Simulation summary

1. zincblende MnN (No. 216), double counting: fixed, bands: r2scan, kelvin: 600: r2SCAN+DMFT at 600 K with a fixed double counting, paramagnetic paramagnet's gap by DMFT 0.0 eV, paramagnet's largest lasting local moment along one axis by DMFT 0.26 μB, largest instantaneous local moment along one axis by DMFT 1.85 μB
2. Si2O3 (R-3c): r2SCAN density 2.27 g/cm³, cohesive energy 6.16 eV/atom
3. Ni2TiO4 (Fd-3m): r2SCAN+U shear modulus 75 GPa, Young's modulus 199 GPa
4. SrRh2Se4 (Pca21): r2SCAN volume 22.2 Å³ per atom